According to PBE, the δ′-Ti2N(001) surface (8.9 Å thick) has a mean NN distance of 2.063 angstrom, a slab thickness d between the centres of the outermost atoms of 6.904 angstrom and a minimum interatomic distance of 2.035 angstrom. According to PBE, the ZrTiSi2(100) surface [Pmn21] (5.6 Å thick) has a mean NN distance of 2.503 angstrom, a slab thickness d between the centres of the outermost atoms of 3.920 angstrom and a minimum interatomic distance of 2.395 angstrom. At the PBEsol level, the (001) surface of orthorhombic TiNiSi [Pnma] (3.5 Å film) shows a mean NN distance of 2.319 angstrom, a slab thickness d between the centres of the outermost atoms of 2.115 angstrom and a minimum interatomic distance of 2.203 angstrom. At the PBEsol level, the GeSc2Te4(100) surface [I-4m2] (11.7 Å thick) shows a mean NN distance of 2.779 angstrom, a slab thickness d between the centres of the outermost atoms of 9.530 angstrom and a minimum interatomic distance of 2.729 angstrom. At the PBE level, the ThCr2Si2-type BaRu2As2(101) surface (7.9 Å thick) shows a mean NN distance of 2.618 angstrom, a slab thickness d between the centres of the outermost atoms of 6.746 angstrom and a minimum interatomic distance of 2.392 angstrom. At the PBE+D3(BJ) level, a sheet of InSb3Se3Te3 [Pm] (2 layers) shows a mean NN distance of 2.849 angstrom, a thickness d from the bottommost to the topmost atom of 16.76 angstrom and an average interlayer spacing of 9.643 angstrom. At the PBE level, the AlGaN2(100) surface [Pca21] (13.7 Å thick) shows a mean NN distance of 1.875 angstrom, a slab thickness d between the centres of the outermost atoms of 11.85 angstrom and a minimum interatomic distance of 1.774 angstrom. At the PBEsol level, the WP(110) surface [I41md] (3.4 Å thick) shows a mean NN distance of 2.383 angstrom, a slab thickness d between the centres of the outermost atoms of 2.799 angstrom and a minimum interatomic distance of 2.373 angstrom.